| crystal | space group | case | method | result |
|---|---|---|---|---|
| Na4ZnPCl3 | #194 | gap: HSE06, wavelength: 589, thickness: 500 | r²SCAN | calculated Kane energy of the transition across the least direct gap 5.48 eV |
| Au2S | Pn-3m | - | r²SCAN | calculated Kane energy of the transition across the least direct gap 7.87 eV |
| Ca2HgBr6 | #162 | gap: HSE06, wavelength: 589, thickness: 500 | GGA-PBE | calculated Kane energy of the transition across the least direct gap 0.56 eV |
| Zn2P2S6 | #12 | - | r2SCAN+rVV10 | calculated Kane energy of the transition across the least direct gap 0.20 eV |
| Hg8Sb3O4F15 | #2 | - | r²SCAN | calculated Kane energy of the transition across the least direct gap 0.00 eV |
| Ba2TaN3 | #15 | - | r2SCAN+rVV10 | calculated Kane energy of the transition across the least direct gap 0.37 eV |
| As8O4 | I-42m | - | r²SCAN | calculated Kane energy of the transition across the least direct gap 0.00 eV |
| Ag2GeBr6 | C2/m | - | r2SCAN+rVV10 | calculated Kane energy of the transition across the least direct gap 0.01 eV; calculated height of the onset of absorption above the band gap 0.43 eV |
| MgCd4Se5 | #82 | - | r2SCAN+rVV10 | calculated Kane energy of the transition across the least direct gap 10.06 eV; calculated height of the onset of absorption above the band gap 0.04 eV |
| YPTe | Pnma | gap: HSE06, wavelength: 1550, thickness: 500 | r²SCAN | calculated Kane energy of the transition across the least direct gap 0.03 eV |
| BaSbO2Cl | Cmcm | - | r²SCAN | calculated Kane energy of the transition across the least direct gap 0.01 eV |
| TiSnO4 | #65 | - | r²SCAN | calculated Kane energy of the transition across the least direct gap 0.00 eV |